Relaxed structures from a DFT study of the reaction H2 → H* + H* (dissociative adsorption) on bare Ag(111)

They can include metastable forms and reference structures, such as a clean host or a free molecule. Learned potentials proposed many of the starting structures, and made any amorphous part.

A slab (Ag64H2), relaxed in r2SCAN+rVV10 with the first 32 atoms held:
66
Lattice="11.5303 0 0 -5.7651 9.9855 0 0 0 22.5" pbc="T T F"
Ag 0 1.664 6
Ag 2.883 1.664 6
Ag 5.765 1.664 6
Ag 8.648 1.664 6
Ag -1.441 4.161 6
Ag 1.441 4.161 6
Ag 4.324 4.161 6
Ag 7.206 4.161 6
Ag -2.883 6.657 6
Ag 0 6.657 6
Ag 2.883 6.657 6
Ag 5.765 6.657 6
Ag -4.324 9.153 6
Ag -1.441 9.153 6
Ag 1.441 9.153 6
Ag 4.324 9.153 6
Ag 1.441 0.832 8.354
Ag 4.324 0.832 8.354
Ag 7.206 0.832 8.354
Ag 10.089 0.832 8.354
Ag 0 3.329 8.354
Ag 2.883 3.329 8.354
Ag 5.765 3.329 8.354
Ag 8.648 3.329 8.354
Ag -1.441 5.825 8.354
Ag 1.441 5.825 8.354
Ag 4.324 5.825 8.354
Ag 7.206 5.825 8.354
Ag -2.883 8.321 8.354
Ag 0 8.321 8.354
Ag 2.883 8.321 8.354
Ag 5.765 8.321 8.354
Ag 2.874 0.005 10.695
Ag 5.757 0.005 10.695
Ag 8.64 0.005 10.696
Ag 11.523 0.005 10.697
Ag 1.434 2.5 10.695
Ag 4.316 2.501 10.696
Ag 7.199 2.501 10.696
Ag 10.081 2.5 10.695
Ag -0.008 4.998 10.698
Ag 2.875 4.997 10.695
Ag 5.757 4.997 10.696
Ag 8.64 4.997 10.696
Ag -1.449 7.493 10.697
Ag 1.433 7.493 10.698
Ag 4.317 7.494 10.695
Ag 7.198 7.494 10.695
Ag -0.009 1.67 13.043
Ag 2.873 1.669 13.042
Ag 5.756 1.67 13.043
Ag 8.638 1.669 13.042
Ag -1.451 4.165 13.04
Ag 1.433 4.165 13.04
Ag 4.315 4.166 13.043
Ag 7.197 4.166 13.043
Ag -2.893 6.662 13.041
Ag -0.01 6.662 13.046
Ag 2.875 6.662 13.041
Ag 5.756 6.662 13.043
Ag -4.333 9.159 13.043
Ag -1.451 9.16 13.041
Ag 1.432 9.16 13.041
Ag 4.314 9.159 13.042
H -0.212 7.042 16.167
H 0.111 6.414 16.402

A slab (Ag64H2), relaxed in r2SCAN+rVV10 with the first 32 atoms held:
66
Lattice="11.5303 0 0 -5.7651 9.9855 0 0 0 22.5" pbc="T T F"
Ag 0 1.664 6
Ag 2.883 1.664 6
Ag 5.765 1.664 6
Ag 8.648 1.664 6
Ag -1.441 4.161 6
Ag 1.441 4.161 6
Ag 4.324 4.161 6
Ag 7.206 4.161 6
Ag -2.883 6.657 6
Ag 0 6.657 6
Ag 2.883 6.657 6
Ag 5.765 6.657 6
Ag -4.324 9.153 6
Ag -1.441 9.153 6
Ag 1.441 9.153 6
Ag 4.324 9.153 6
Ag 1.441 0.832 8.354
Ag 4.324 0.832 8.354
Ag 7.206 0.832 8.354
Ag 10.089 0.832 8.354
Ag 0 3.328 8.354
Ag 2.883 3.328 8.354
Ag 5.765 3.328 8.354
Ag 8.648 3.328 8.354
Ag -1.441 5.825 8.354
Ag 1.441 5.825 8.354
Ag 4.324 5.825 8.354
Ag 7.206 5.825 8.354
Ag -2.883 8.321 8.354
Ag 0 8.321 8.354
Ag 2.883 8.321 8.354
Ag 5.765 8.321 8.354
Ag 2.875 0.004 10.7
Ag 5.757 0.004 10.7
Ag 8.64 0.003 10.699
Ag 11.523 0.006 10.7
Ag 1.434 2.5 10.7
Ag 4.316 2.499 10.7
Ag 7.198 2.5 10.7
Ag 10.079 2.5 10.7
Ag -0.007 4.995 10.7
Ag 2.875 4.997 10.7
Ag 5.758 4.997 10.7
Ag 8.639 4.998 10.7
Ag -1.449 7.493 10.699
Ag 1.434 7.493 10.7
Ag 4.317 7.494 10.7
Ag 7.2 7.494 10.699
Ag -0.008 1.669 13.048
Ag 2.874 1.669 13.048
Ag 5.756 1.668 13.049
Ag 8.639 1.667 13.049
Ag -1.45 4.164 13.049
Ag 1.433 4.165 13.048
Ag 4.317 4.165 13.046
Ag 7.198 4.164 13.048
Ag -2.891 6.661 13.048
Ag -0.009 6.661 13.047
Ag 2.876 6.663 13.046
Ag 5.759 6.662 13.046
Ag -4.333 9.157 13.048
Ag -1.451 9.157 13.047
Ag 1.431 9.159 13.047
Ag 4.315 9.159 13.046
H 2.437 6.232 16.043
H 2.885 6.567 16.535

A slab (Ag64H2), relaxed in r2SCAN+rVV10 with the first 32 atoms held:
66
Lattice="11.5303 0 0 -5.7651 9.9855 0 0 0 22.5" pbc="T T F"
Ag 0 1.664 6
Ag 2.883 1.664 6
Ag 5.765 1.664 6
Ag 8.648 1.664 6
Ag -1.441 4.161 6
Ag 1.441 4.161 6
Ag 4.324 4.161 6
Ag 7.206 4.161 6
Ag -2.883 6.657 6
Ag 0 6.657 6
Ag 2.883 6.657 6
Ag 5.765 6.657 6
Ag -4.324 9.153 6
Ag -1.441 9.153 6
Ag 1.441 9.153 6
Ag 4.324 9.153 6
Ag 1.441 0.832 8.354
Ag 4.324 0.832 8.354
Ag 7.206 0.832 8.354
Ag 10.089 0.832 8.354
Ag 0 3.329 8.354
Ag 2.883 3.329 8.354
Ag 5.765 3.329 8.354
Ag 8.648 3.329 8.354
Ag -1.441 5.825 8.354
Ag 1.441 5.825 8.354
Ag 4.324 5.825 8.354
Ag 7.206 5.825 8.354
Ag -2.883 8.321 8.354
Ag 0 8.321 8.354
Ag 2.883 8.321 8.354
Ag 5.765 8.321 8.354
Ag -0.004 0.029 10.708
Ag 2.875 0 10.684
Ag 5.759 0.002 10.687
Ag 8.644 0.003 10.69
Ag 1.441 2.513 10.707
Ag 4.318 2.514 10.704
Ag 7.202 2.5 10.689
Ag 10.08 2.499 10.685
Ag -2.865 4.985 10.706
Ag 0.01 4.993 10.708
Ag 2.857 4.983 10.693
Ag 5.746 4.995 10.698
Ag -1.451 7.493 10.687
Ag 1.449 7.483 10.707
Ag 4.311 7.481 10.701
Ag 7.197 7.489 10.677
Ag 2.893 1.633 13.021
Ag 5.76 1.669 13.032
Ag 8.624 1.657 13.027
Ag 7.196 4.163 13.026
Ag -2.892 6.658 13.029
Ag -0.028 6.691 13.024
Ag 5.779 6.67 13.034
Ag -4.331 9.153 13.028
Ag -1.448 9.156 13.035
Ag 1.437 9.157 13.033
Ag 4.315 9.153 13.028
Ag -0.006 1.647 13.086
Ag -1.466 4.172 13.085
Ag 4.326 4.157 13.085
Ag 2.874 6.669 13.087
Ag 1.438 4.165 13.188
H -0.042 3.313 14.034
H 2.911 5.012 14.059

A slab (Ag64H2), relaxed in r2SCAN+rVV10 with the first 32 atoms held:
66
Lattice="11.5303 0 0 -5.7651 9.9855 0 0 0 22.5" pbc="T T F"
Ag 0 1.664 6
Ag 2.883 1.664 6
Ag 5.765 1.664 6
Ag 8.648 1.664 6
Ag -1.441 4.161 6
Ag 1.441 4.161 6
Ag 4.324 4.161 6
Ag 7.206 4.161 6
Ag -2.883 6.657 6
Ag 0 6.657 6
Ag 2.883 6.657 6
Ag 5.765 6.657 6
Ag -4.324 9.153 6
Ag -1.441 9.153 6
Ag 1.441 9.153 6
Ag 4.324 9.153 6
Ag 1.441 0.832 8.354
Ag 4.324 0.832 8.354
Ag 7.206 0.832 8.354
Ag 10.089 0.832 8.354
Ag 0 3.329 8.354
Ag 2.883 3.329 8.354
Ag 5.765 3.329 8.354
Ag 8.648 3.329 8.354
Ag -1.441 5.825 8.354
Ag 1.441 5.825 8.354
Ag 4.324 5.825 8.354
Ag 7.206 5.825 8.354
Ag -2.883 8.321 8.354
Ag 0 8.321 8.354
Ag 2.883 8.321 8.354
Ag 5.765 8.321 8.354
Ag -0.004 0.006 10.681
Ag 2.875 0.005 10.68
Ag 5.761 0.001 10.684
Ag 8.642 0.002 10.686
Ag -1.448 2.51 10.704
Ag 1.436 2.527 10.729
Ag 4.32 2.508 10.703
Ag 7.202 2.495 10.687
Ag -2.873 4.993 10.697
Ag 0.011 4.992 10.69
Ag 2.862 4.991 10.688
Ag 5.746 4.993 10.696
Ag -1.438 7.483 10.702
Ag 1.436 7.471 10.728
Ag 4.309 7.485 10.701
Ag 7.2 7.493 10.68
Ag -0.006 1.648 13.033
Ag 2.874 1.648 13.031
Ag 5.761 1.667 13.03
Ag 8.639 1.667 13.031
Ag 7.2 4.158 13.017
Ag -2.914 6.671 13.031
Ag 5.782 6.671 13.033
Ag -4.33 9.16 13.033
Ag -1.446 9.161 13.025
Ag 1.434 9.154 13.025
Ag 4.314 9.161 13.03
Ag -1.459 4.155 13.078
Ag 4.328 4.153 13.076
Ag -0.036 6.679 13.091
Ag 2.902 6.678 13.092
Ag 1.435 4.166 13.189
H -0.083 5.004 14.053
H 2.962 5.001 14.052

A slab (Ag64H2), relaxed in r2SCAN+rVV10 with the first 32 atoms held:
66
Lattice="11.5303 0 0 -5.7651 9.9855 0 0 0 22.5" pbc="T T F"
Ag 0 1.664 6
Ag 2.883 1.664 6
Ag 5.765 1.664 6
Ag 8.648 1.664 6
Ag -1.441 4.161 6
Ag 1.441 4.161 6
Ag 4.324 4.161 6
Ag 7.206 4.161 6
Ag -2.883 6.657 6
Ag 0 6.657 6
Ag 2.883 6.657 6
Ag 5.765 6.657 6
Ag -4.324 9.153 6
Ag -1.441 9.153 6
Ag 1.441 9.153 6
Ag 4.324 9.153 6
Ag 1.441 0.832 8.354
Ag 4.324 0.832 8.354
Ag 7.206 0.832 8.354
Ag 10.089 0.832 8.354
Ag 0 3.329 8.354
Ag 2.883 3.329 8.354
Ag 5.765 3.329 8.354
Ag 8.648 3.329 8.354
Ag -1.441 5.825 8.354
Ag 1.441 5.825 8.354
Ag 4.324 5.825 8.354
Ag 7.206 5.825 8.354
Ag -2.883 8.321 8.354
Ag 0 8.321 8.354
Ag 2.883 8.321 8.354
Ag 5.765 8.321 8.354
Ag 2.877 0.009 10.679
Ag 8.642 0.006 10.686
Ag 1.442 2.512 10.703
Ag 4.311 2.512 10.7
Ag 7.2 2.498 10.691
Ag 10.084 2.499 10.692
Ag 0.007 4.988 10.708
Ag 2.877 5.019 10.693
Ag 5.745 4.989 10.707
Ag 8.641 4.997 10.69
Ag -4.328 7.496 10.687
Ag -1.45 7.496 10.688
Ag 1.445 7.481 10.707
Ag 4.309 7.481 10.708
Ag 0.016 9.975 10.71
Ag 5.738 9.975 10.71
Ag 2.875 1.647 13.036
Ag -0.007 1.672 13.032
Ag 5.756 1.671 13.03
Ag 8.639 1.688 13.03
Ag -1.45 4.163 13.037
Ag 7.197 4.162 13.036
Ag -2.891 6.661 13.039
Ag -0.046 6.664 13.024
Ag 5.794 6.664 13.025
Ag -4.33 9.161 13.033
Ag -1.451 9.161 13.033
Ag 1.423 4.162 13.089
Ag 4.325 4.16 13.087
Ag 1.416 9.169 13.09
Ag 4.333 9.169 13.088
Ag 2.874 6.658 13.189
H 2.88 8.369 14.031
H 2.876 4.959 14.058

A slab (Ag64H2), relaxed in r2SCAN+rVV10 with the first 32 atoms held:
66
Lattice="11.5303 0 0 -5.7651 9.9855 0 0 0 22.5" pbc="T T F"
Ag 0 1.664 6
Ag 2.883 1.664 6
Ag 5.765 1.664 6
Ag 8.648 1.664 6
Ag -1.441 4.161 6
Ag 1.441 4.161 6
Ag 4.324 4.161 6
Ag 7.206 4.161 6
Ag -2.883 6.657 6
Ag 0 6.657 6
Ag 2.883 6.657 6
Ag 5.765 6.657 6
Ag -4.324 9.153 6
Ag -1.441 9.153 6
Ag 1.441 9.153 6
Ag 4.324 9.153 6
Ag 1.441 0.832 8.354
Ag 4.324 0.832 8.354
Ag 7.206 0.832 8.354
Ag 10.089 0.832 8.354
Ag 0 3.328 8.354
Ag 2.883 3.328 8.354
Ag 5.765 3.328 8.354
Ag 8.648 3.328 8.354
Ag -1.441 5.825 8.354
Ag 1.441 5.825 8.354
Ag 4.324 5.825 8.354
Ag 7.206 5.825 8.354
Ag -2.883 8.321 8.354
Ag 0 8.321 8.354
Ag 2.883 8.321 8.354
Ag 5.765 8.321 8.354
Ag -0.003 0.005 10.693
Ag 2.88 0.001 10.686
Ag 1.437 2.496 10.693
Ag 4.316 2.523 10.714
Ag 7.198 2.499 10.694
Ag 10.082 2.499 10.696
Ag -0.006 5.009 10.712
Ag 2.872 5.011 10.71
Ag 5.762 4.994 10.689
Ag 8.641 4.998 10.695
Ag -1.432 7.492 10.703
Ag 1.456 7.48 10.695
Ag 4.305 7.49 10.709
Ag 7.179 7.482 10.713
Ag 0.001 9.975 10.705
Ag 2.863 9.98 10.711
Ag -0.008 1.668 13.05
Ag 2.877 1.665 13.04
Ag 5.76 1.664 13.034
Ag 8.639 1.666 13.044
Ag 1.419 4.132 13.031
Ag -1.449 4.164 13.045
Ag 7.218 4.152 13.034
Ag -2.885 6.66 13.033
Ag -4.328 9.156 13.041
Ag -1.469 9.167 13.042
Ag 4.336 9.187 13.03
Ag 4.319 4.147 13.088
Ag -0.013 6.657 13.089
Ag 5.777 6.67 13.091
Ag 1.431 9.166 13.093
Ag 2.872 6.663 13.183
H 4.348 5.812 14.04
H 1.414 7.507 14.068
